Computed values

Within PBEsol, ordered Sn0.2Ge0.8S0.2Te0.7Se0.1 (Pm) is found to have a D_calc of 6.101 g/cm^3, an average nearest-neighbor distance ⟨d_NN⟩ of 2.769 angstrom, a unit-cell parameter a of 7.137 angstrom, a b-axis lattice constant of 4.115 angstrom, a lattice parameter c of 17.34 angstrom and a β (conventional cell) of 97.50 degrees.
ordered HfTa0.75Nb0.25N (I4mm) was studied in r2SCAN, where its D_calc equals 13.81 g/cm^3, its average nearest-neighbor distance ⟨d_NN⟩ equals 2.163 angstrom, its unit-cell parameter a equals 4.671 angstrom, its lattice parameter c equals 15.50 angstrom, its avg. NN distance (Nb) equals 2.171 angstrom and its avg. NN distance (Ta) equals 2.150 angstrom.
Zn4Rh4MgLi3 (Cm) was studied in r2SCAN, where its D_calc equals 7.405 g/cm^3, its average nearest-neighbor distance ⟨d_NN⟩ equals 2.587 angstrom, its unit-cell parameter a equals 5.932 angstrom, its b-axis lattice constant equals 8.354 angstrom, its lattice parameter c equals 6.663 angstrom and its β (conventional cell) equals 102.7 degrees.
Within r2SCAN, Sn3In5Cu4 (I-42m) is found to have a D_calc of 7.731 g/cm^3, an average nearest-neighbor distance ⟨d_NN⟩ of 2.738 angstrom, a unit-cell parameter a of 6.325 angstrom, a lattice parameter c of 12.72 angstrom and a mean bond length at the Cu site for 8-fold coordination of 2.744 angstrom.
Within HSE06, ordered AgCd0.5Hg1.5AlS4 (C2) is found to have a D_calc of 5.391 g/cm^3, an average nearest-neighbor distance ⟨d_NN⟩ of 2.380 angstrom, a unit-cell parameter a of 7.984 angstrom, a b-axis lattice constant of 12.14 angstrom, a lattice parameter c of 7.881 angstrom and a β (conventional cell) of 89.94 degrees.
Ni3Ru2Si5 (Cmmm) was studied in r2SCAN, where its D_calc equals 7.425 g/cm^3, its average nearest-neighbor distance ⟨d_NN⟩ equals 2.418 angstrom, its unit-cell parameter a equals 4.024 angstrom, its b-axis lattice constant equals 19.78 angstrom, its lattice parameter c equals 2.915 angstrom and its mean bond length at the Si site for 14-fold coordination equals 2.635 angstrom.
Al4NiCo5Ta2 (I4/mmm) was studied in r2SCAN, where its D_calc equals 9.357 g/cm^3, its average nearest-neighbor distance ⟨d_NN⟩ equals 2.472 angstrom, its unit-cell parameter a equals 3.942 angstrom, its lattice parameter c equals 18.80 angstrom, its mean bond length at the Co site for 8-fold coordination equals 2.532 angstrom and its mean bond length at the Ni site for 8-fold coordination equals 2.465 angstrom.
Within PBEsol, LiYBaSe3 (P21/m) is found to have a D_calc of 4.863 g/cm^3, an average nearest-neighbor distance ⟨d_NN⟩ of 2.742 angstrom, a unit-cell parameter a of 8.689 angstrom, a b-axis lattice constant of 4.187 angstrom, a lattice parameter c of 9.137 angstrom and a β (conventional cell) of 105.0 degrees.
AgIn7 (P-6m2) was studied in r2SCAN, where its D_calc equals 7.529 g/cm^3, its average nearest-neighbor distance ⟨d_NN⟩ equals 3.235 angstrom, its mean bond length at the Ag site for 12-fold coordination equals 3.269 angstrom and its mean bond length at the In site for 12-fold coordination equals 3.292 angstrom.
V3Te2Se4 (Cm) was studied in r2SCAN+D3(BJ), where its D_calc equals 6.282 g/cm^3, its average nearest-neighbor distance ⟨d_NN⟩ equals 2.470 angstrom, its unit-cell parameter a equals 13.79 angstrom, its b-axis lattice constant equals 3.398 angstrom, its lattice parameter c equals 8.772 angstrom and its β (conventional cell) equals 111.3 degrees.
Within PBEsol, AgAu3Hg4Se2S2 (P1) is found to have a D_calc of 9.686 g/cm^3, an average nearest-neighbor distance ⟨d_NN⟩ of 2.397 angstrom, a unit-cell parameter a of 6.249 angstrom, a mean bond length at the S site for 3-fold coordination of 2.363 angstrom and a mean bond length at the Se site for 3-fold coordination of 2.479 angstrom.
Within HSE06, GaB4As4Sb (I-4) is found to have a D_calc of 5.554 g/cm^3, an average nearest-neighbor distance ⟨d_NN⟩ of 2.136 angstrom, a unit-cell parameter a of 7.948 angstrom, a lattice parameter c of 5.059 angstrom and a mean bond length at the As site for 3-fold coordination of 2.090 angstrom.
Al3Pt2SrBa (Cm) was studied in r2SCAN, where its D_calc equals 7.111 g/cm^3, its average nearest-neighbor distance ⟨d_NN⟩ equals 2.752 angstrom, its b-axis lattice constant equals 4.203 angstrom, its lattice parameter c equals 7.706 angstrom, its β (conventional cell) equals 122.3 degrees and its mean bond length at the Sr site for 15-fold coordination equals 3.565 angstrom.
Within r2SCAN, Co3MgCa4S8 (Fmm2) is found to have a D_calc of 3.225 g/cm^3, an average nearest-neighbor distance ⟨d_NN⟩ of 2.443 angstrom, a unit-cell parameter a of 7.636 angstrom, a b-axis lattice constant of 9.372 angstrom, a lattice parameter c of 17.78 angstrom and a mean bond length at the Mg site for 5-fold coordination of 2.435 angstrom.
Mn3Ti2Te4 (Cm) was studied in PBEsol (remark: doubtful), where its D_calc equals 7.174 g/cm^3, its average nearest-neighbor distance ⟨d_NN⟩ equals 2.680 angstrom, its unit-cell parameter a equals 13.77 angstrom, its b-axis lattice constant equals 3.718 angstrom, its lattice parameter c equals 9.365 angstrom and its β (conventional cell) equals 131.9 degrees.
Within HSE06, HfSiSe4 (I41/a) is found to have a D_calc of 6.695 g/cm^3, an average nearest-neighbor distance ⟨d_NN⟩ of 2.377 angstrom, a unit-cell parameter a of 6.131 angstrom, a lattice parameter c of 13.79 angstrom and a mean bond length at the Hf site for 8-fold coordination of 2.789 angstrom.